Computed values

TASK on r2SCAN geometries predicts that InSb (F-43m) with S replacing 1.56% of the Sb atoms (2.3×10²⁰ cm⁻³) (periodic array of neutral dopants, at the undoped r2SCAN+rVV10 lattice, no spin-orbit coupling) (remark: not checked against measurements) has an E_F relative to the CB edge (undoped host, rigid bands, equal number of added electrons) of 0.899 eV and a DOS(E_F) of the pristine host under equivalent rigid-band electron doping of 1.9e+21 per eV per cm³.
r2SCAN gives monoclinic β-Ga2O3 (C2/m) with 2.5% of the Ga atoms replaced by Ta (9.5×10²⁰ cm⁻³) (periodic array of neutral dopants, site beside 6 O, at the undoped r2SCAN lattice, site symmetry m, no spin-orbit coupling) (remark: not checked against measurements) an E_F relative to the CB edge (undoped host, rigid bands, equal number of added electrons) of 1.043 eV and a DOS(E_F) of the pristine host under equivalent rigid-band electron doping of 1.7e+21 per eV per cm³.
LAK on r2SCAN geometries predicts that Zn2SnO4 (P4122) with Ta on 12.5% of the Sn sites (1.5×10²¹ cm⁻³) (periodic array of neutral dopants, at the undoped r2SCAN lattice, no spin-orbit coupling) (remark: not checked against measurements) has a penetration of the Fermi level into the conduction band of the impurity-free host with as many electrons in a uniform positive background of 1.366 eV.
LAK on r2SCAN geometries gives InP (F-43m) with Hf replacing 3.12% of the In atoms (6.1×10²⁰ cm⁻³) (periodic array of neutral dopants, at the undoped r2SCAN+rVV10 lattice, no spin-orbit coupling) (remark: not checked against measurements; dopant states pin the Fermi level, so the carrier count is an estimate) an E_F relative to the CB edge (undoped host, rigid bands, equal number of added electrons) of 0.202 eV and a DOS(E_F) of the pristine host under equivalent rigid-band electron doping of 1.7e+20 per eV per cm³.
LAK on r2SCAN geometries gives the P42/mnm phase of SnO2 containing 1.1×10²¹ iodine atoms per cm³ in place of 2.08% of its oxygen atoms (periodic array of neutral dopants, at the undoped r2SCAN lattice, site symmetry m, no spin-orbit coupling) (remark: not checked against measurements; another form is close in energy, and other methods may prefer it) a penetration of the Fermi level into the conduction band of the impurity-free host with as many electrons in a uniform positive background of 1.253 eV.
LAK on r2SCAN geometries predicts that C-doped BP (F-43m, 3.12% of B sites substituted, 1.3×10²¹ cm⁻³) (periodic array of neutral dopants, at the undoped r2SCAN lattice, no spin-orbit coupling) (remark: not checked against measurements; the Fermi level is uncertain) has an E_F relative to the CB edge of 0.210 eV.
r2SCAN predicts that InAlP2 (space group P-4m2) in which Si replaces 6.25% of the Al atoms (6.8×10²⁰ cm⁻³) (ordered alloy, periodic array of neutral dopants, at the undoped r2SCAN lattice, no spin-orbit coupling) (remark: not checked against measurements) has an E_F relative to the CB edge (undoped host, rigid bands, equal number of added electrons) of 0.264 eV and a DOS(E_F) of the pristine host under equivalent rigid-band electron doping of 4.8e+21 per eV per cm³.
LAK on r2SCAN geometries gives MgZnO2 (Pmc21) with Mo on 3.12% of the Mg sites (6.6×10²⁰ cm⁻³) (ordered alloy, periodic array of neutral dopants, at the undoped r2SCAN lattice, site symmetry 1, no spin-orbit coupling) (remark: not checked against measurements; another form is close in energy, and other methods may prefer it) an E_F relative to the CB edge of 0.698 eV.
LAK on r2SCAN geometries predicts that cubic SrTiO3 (Pm-3m) with Sb on 12.5% of the Ti sites (2.1×10²¹ cm⁻³) (periodic array of neutral dopants, at the undoped r2SCAN lattice, no spin-orbit coupling) (remark: not checked against measurements; forms that distort the whole host were lower) has a penetration of the Fermi level into the conduction band of the impurity-free host with as many electrons in a uniform positive background of 0.221 eV.
HSE06 on r2SCAN geometries predicts that Te-doped AlSb (F-43m, 6.25% of Sb sites substituted, 1.1×10²¹ cm⁻³) (periodic array of neutral dopants, at the undoped r2SCAN+rVV10 lattice, no spin-orbit coupling) (remark: not checked against measurements; the sampled k-points may miss some valleys) has an E_F relative to the CB edge of 0.274 eV.
TASK on r2SCAN geometries predicts that Sn-doped BP (F-43m, 6.25% of B sites substituted, 2.7×10²¹ cm⁻³) (periodic array of neutral dopants, at the undoped r2SCAN lattice, no spin-orbit coupling) (remark: not checked against measurements; the Fermi level is uncertain) has an E_F relative to the CB edge of 0.522 eV.
r2SCAN on r2SCAN+rVV10 geometries gives 2H-stacked WSe2 (P63/mmc) in which bromine substitutes for 2.08% of the selenium atoms (impurity density 6.7×10²⁰ cm⁻³) (bulk layered crystal, periodic array of neutral dopants, at the undoped r2SCAN+rVV10 lattice, no spin-orbit coupling) (remark: not checked against measurements; the sampled k-points may miss some valleys) a penetration of the Fermi level into the conduction band of the impurity-free host with as many electrons in a uniform positive background of 0.160 eV.